Formula	Space group	System	Theory	Result
(010) FeNiB$_{2}$ surface	Pmc2$_{1}$	11.7 Å film	r2SCAN	magnetic moment per atom 0.37 μB per atom
VCl3	R-3	sheet, 2 layers	LDA	density of states N(E) averaged over approximately E$_{F}$ ± 0.2 eV 0.978 states/eV per atom; spin polarisation in the vicinity of the Fermi level 100 %; maximum site-projected spin moment 1.808 Bohr magnetons